Crystal	Symmetry	Case	Functional	Formation energy [eV/atom]	observed
Li2NiSiO4	Pmn2_1	-	r2SCAN+U	-2.4	-
MgZnSi2Sb4	I-4	-	r2SCAN	-0.1	-
Zn15GeO16	Cm	-	B3LYP	-1.6	-
Zn4Fe4Rh3VO16	C2/m	-	r2SCAN+U	-1.6	-
Ba4Zr3O10	I4/mmm	-	HSE06	-3.3	-
B2 VRu	-	-	r2SCAN	-0.3	-
TiO(SO4)	C2/c	-	r2SCAN+rVV10	-2.3	TiO(SO4) (phase not stated): formation enthalpy -1637 kJ/mol (298 K)
Sr2Au3Bi	Fmmm	-	r2SCAN	-0.8	-
Sn2Ge2O7	C2	-	r2SCAN	-1.7	-
CuNbS2	P6_3mc	-	r2SCAN	-1.0	-
Mg2SnSi(SO4)6	R3	-	r2SCANh	-1.8	-
delta′-LiAl3	-	-	r2SCAN	-0.1	-
Mg7Hg8CdO16	C2/m	-	B3LYP	-1.5	-
Be2GeSiP4	I-4	-	r2SCAN+rVV10	-0.4	-
Zn3(AsO4)2	P2_1/c	-	r2SCAN	-1.5	-
Zr2Co2Ga	Immm	-	r2SCAN	-0.4	-
Na2Ti2Sb2O	I4/mmm	-	r2SCAN	-1.3	-
LiBiP4O12	C2/c	-	HSE06	-2.2	-
BaGe7P12	R-3	-	r2SCAN+rVV10	-0.2	-
Ce2GdSi2	P4/mbm	-	r2SCAN	-0.7	-
HgB2C8N8	P-3m1	-	HSE06+D3	0.4	-
KAg7B24O40	P1	-	r2SCANh	-2.3	-
Ni(C2H3N)2Br2·4H2O	P2_1/c	-	r2SCAN+rVV10	-0.6	-
ZrRh31	Pm-3m	no spin	r2SCAN	-0.1	-